Calculated properties

gaseous OsH, name: osmium monohydride
functional: G0W0@ωB97X-D3(BJ)//ωB97X-D3(BJ)
remark: not checked against measurements
binding energy of occupied level 1 counted down from the HOMO, degenerate levels counted once: 7.5 eV
binding energy of occupied level 2 counted down from the HOMO, degenerate levels counted once: 8.0 eV
binding energy of occupied level 3 counted down from the HOMO, degenerate levels counted once: 9.2 eV
binding energy of occupied level 4 counted down from the HOMO, degenerate levels counted once: 9.6 eV
binding energy of occupied level 5 counted down from the HOMO, degenerate levels counted once: 10.3 eV
binding energy of occupied level 6 counted down from the HOMO, degenerate levels counted once: 12.3 eV

gaseous AlMe(OMe)2, name: dimethoxo(methyl)aluminium
functional: G0W0@ωB97X-D3(BJ)//ωB97X-D3(BJ)
binding energy of occupied level 1 counted down from the HOMO, degenerate levels counted once: 10.5 eV

gaseous HfI4, name: hafnium tetraiodide
functional: G0W0@ωB97X-D3(BJ)//ωB97X-D3(BJ)
remark: not checked against measurements
binding energy of occupied level 1 counted down from the HOMO, degenerate levels counted once: 9.8 eV
binding energy of occupied level 2 counted down from the HOMO, degenerate levels counted once: 10.7 eV
binding energy of occupied level 3 counted down from the HOMO, degenerate levels counted once: 11.0 eV
binding energy of occupied level 4 counted down from the HOMO, degenerate levels counted once: 11.2 eV
binding energy of occupied level 5 counted down from the HOMO, degenerate levels counted once: 12.5 eV
binding energy of occupied level 6 counted down from the HOMO, degenerate levels counted once: 21.0 eV

gaseous YBr2(NH2), name: amidodibromoyttrium
functional: G0W0@ωB97X-D3(BJ)//ωB97X-D3(BJ)
remark: not checked against measurements
binding energy of occupied level 1 counted down from the HOMO, degenerate levels counted once: 10.1 eV
binding energy of occupied level 2 counted down from the HOMO, degenerate levels counted once: 10.6 eV
binding energy of occupied level 3 counted down from the HOMO, degenerate levels counted once: 10.8 eV
binding energy of occupied level 4 counted down from the HOMO, degenerate levels counted once: 11.1 eV
binding energy of occupied level 5 counted down from the HOMO, degenerate levels counted once: 11.6 eV
binding energy of occupied level 6 counted down from the HOMO, degenerate levels counted once: 13.0 eV

gaseous N2F2, name: difluorodiazene
functional: G0W0@ωB97X-D3(BJ)//ωB97X-D3(BJ)
binding energy of occupied level 1 counted down from the HOMO, degenerate levels counted once: 13.9 eV
binding energy of occupied level 2 counted down from the HOMO, degenerate levels counted once: 14.4 eV
binding energy of occupied level 3 counted down from the HOMO, degenerate levels counted once: 16.7 eV
binding energy of occupied level 4 counted down from the HOMO, degenerate levels counted once: 17.2 eV
binding energy of occupied level 5 counted down from the HOMO, degenerate levels counted once: 19.2 eV
binding energy of occupied level 6 counted down from the HOMO, degenerate levels counted once: 19.3 eV

gaseous BMe2I, name: iododimethylborane
functional: G0W0@ωB97X-D3(BJ)//ωB97X-D3(BJ)
binding energy of occupied level 1 counted down from the HOMO, degenerate levels counted once: 9.5 eV
binding energy of occupied level 2 counted down from the HOMO, degenerate levels counted once: 9.9 eV
binding energy of occupied level 3 counted down from the HOMO, degenerate levels counted once: 11.1 eV
binding energy of occupied level 4 counted down from the HOMO, degenerate levels counted once: 12.3 eV
binding energy of occupied level 5 counted down from the HOMO, degenerate levels counted once: 14.1 eV
binding energy of occupied level 6 counted down from the HOMO, degenerate levels counted once: 14.4 eV

gaseous ZnCl2(py), name: dichloro(pyridine)zinc
functional: G0W0@ωB97X-D3(BJ)//ωB97X-D3(BJ)
binding energy of occupied level 1 counted down from the HOMO, degenerate levels counted once: 10.6 eV

gaseous AsCl2(OtBu), name: (tert-butoxy)dichloroarsine
functional: G0W0@ωB97X-D3(BJ)//ωB97X-D3(BJ)
binding energy of occupied level 1 counted down from the HOMO, degenerate levels counted once: 10.4 eV
binding energy of occupied level 2 counted down from the HOMO, degenerate levels counted once: 10.9 eV
binding energy of occupied level 3 counted down from the HOMO, degenerate levels counted once: 11.2 eV
binding energy of occupied level 4 counted down from the HOMO, degenerate levels counted once: 11.3 eV
binding energy of occupied level 5 counted down from the HOMO, degenerate levels counted once: 11.8 eV
binding energy of occupied level 6 counted down from the HOMO, degenerate levels counted once: 12.3 eV